DFT results

r2SCAN-D4//ωB97X-D3(BJ) predicts that gaseous S(NEt2)2 (name: bis(diethylamido)sulfur) (remark: not checked against measurements; the ion is at best metastable) has an adiabatic electron affinity (anion is a weakly bound complex of fragments) of -0.04 eV and a VDE of the anionic complex of weakly interacting fragments of 1.96 eV. r²SCAN predicts that an O atom (bonded to 2 In and 2 Zn; 2.94 Å from the defect) at interstitial H (charge -1; as H on metal; nearest metals Zn at 1.6 Å, Ga at 1.7 Å, Ga at 3.5 Å, In at 3.5 Å and In at 3.6 Å) in amorphous In-Ga-Zn oxide (In:Ga:Zn = 1:1:2) (remark: not checked against measurements; a learned potential made the glass; usually not the lowest form at this charge; without the cell's charged background, about 0.2 eV higher per unit of positive charge; with the core hole its sign may differ) has an O 1s binding energy shift in the initial-state approximation, relative to the O mean in the pristine film of -0.28 eV and an initial-state O 1s core-level shift (CLS) from the same atom's binding energy in the pristine structure of -0.09 eV.